Computed values

Heusler TiCo2Al (space group Fm-3m), Ga substituting for Al, 1 in 8 by DFT (PBEsol) → density of states within about 0.4 eV of the Fermi level 0.578 states/eV per atom, spin polarisation near the Fermi level 38.59 %, net spin moment of the cell 7.756 μB, largest spin moment on one atom 0.576 μB
B-tantalum(V) oxide, Au_Ta center, 1 in 12 by rSCAN → calculated gap between filled and empty levels 1.554 eV
Au2Ag (space group I41/amd), neutral Au vacancy (next to 4 Ag and 8 Au), 24-atom cell by DFT (r2SCAN) → mean outward shift of the defect site's first shell of neighbours -0.039 Å, largest shift of a host atom 0.085 Å
AgUCsSe₃ (space group Cmcm, No. 63), (110) facet, 4.0 Å film by DFT (PBEsol) → electron affinity 3.32 eV
V₃C (space group Cmcm, No. 63), O_C center, 1 in 6 by r2SCAN+rVV10 → substitution energy -1.61 eV
Au₃InSr₄N₄ (space group I4mm, No. 107) by DFT (PBEsol) → calculated band gap 0.00 eV
TiCu2Al (space group Fm-3m), Zr substituting for Cu, 1 in 16 by DFT (PBEsol) → density of states within about 0.4 eV of the Fermi level 0.549 states/eV per atom
3R-silver indium oxide, Nb_Ag center, 1 in 7 by PBEsol+SOC (remark: doubtful: the moment doesn't fit the electron count, so bands are partly filled on this k-mesh) → net spin moment of the cell 2.646 μB, largest spin moment on one atom 1.419 μB, largest orbital moment on one atom, in size 0.016 μB
L12 InPt₃ (space group Pm3̄m, No. 221), Fe_Pt center, 1 in 24 by DFT (PBEsol) → substitution energy 0.39 eV
Bi₂Te₂Se (space group P2₁/m, No. 11), (100) facet, 12.3 Å film by hybrid DFT (HSE06) → calculated band gap 0.89 eV; vs measured: Bi2Te2Se (R-3m): band gap = 0.3 eV (n-type)
Ga3Al4P7 (space group R3), neutral Al vacancy (site 1 of 2), 28-atom cell by PBEsol+D3(BJ) (remark: doubtful: the moment doesn't fit the electron count, so bands are partly filled on this k-mesh) → net spin moment of the cell 2.778 μB, largest spin moment on one atom 0.204 μB
Ir₂NbYSb₂ (space group Pmn2₁, No. 31), (110) facet, 8.0 Å film by DFT (r2SCAN) → calculated smallest direct gap 0.167 eV